Calculated properties

compound	case	functional	remark	result
amorphous Ga₂O₃	O atom (bonded to 3 Ga; 3.79 Å from the defect) at interstitial H (charge +1; as a hydroxyl; nearest metals Ga at 2.4 Å, Ga at 2.5 Å, Ga at 2.7 Å, Ga at 3.1 Å and Ga at 3.3 Å)	HSE06 on r²SCAN geometries	such values missed their lab check; a learned potential made the glass; includes a lasting rearrangement of the glass	¹⁷O NMR quadrupolar coupling parameter C_Q 6.37 MHz
hydroxylated (1̄11) surface of monoclinic HfO₂ with 2.3 terminal OH/nm² and 2.3 bridging OH/nm²	band of the symmetric C-O stretch of O bonded to C and Hf (mixed with the C-C stretch of C bonded to C and two O; skeletal bend at C bonded to C and two O; one mode per cell) at the reacting site after the step OH* + CF3COOH → O2CCF3* + H2O, cell covering 1.3 square nanometres	rev-vdW-DF2	such values missed their lab check in r2SCAN+rVV10; the product may have lower forms	wave number (harmonic) 1411 1/cm
OH-terminated amorphous Al₂O₃ (7.2 OH nm⁻²)	reaction O-H* + MoO2Cl2 → O-MoO2Cl* + HCl at a full inhibitor layer of HCOOH (bound by HCOOH + OH* → CHO2* + H2O; 4.5 per nm²), less one molecule per cell,, 1.11 nm² slab cell, gas phase at 10 Pa	transition-state theory on r²SCAN+rVV10	not checked against measurements; one patch of a glass that a learned potential made; the slab has a lower form; with estimated vibrations	Arrhenius activation energy for desorption of the gaseous product at 400 °C 0.36 eV; log10 of the prefactor of desorption of the gaseous product in s⁻¹ at 400 °C 15.1; log10 of the desorption rate constant of the gaseous product in s⁻¹ at 400 °C 12.4
Sr-doped m-HfO₂ (P21/c), 3.12 cat% Sr, with 1.56% compensating O vacancies	in-plane lattice fixed to the polar phase's (001) plane at -3% biaxial strain, most stable orientation of this phase, one Hf₃₁SrO₆₃ special quasirandom structure	DFT-LDA	not checked against measurements	smallest pseudocubic lattice constant 4.833 Å; median of the three pseudocubic lattice parameters 5.037 Å; longest cell edge in the pseudocubic setting 5.347 Å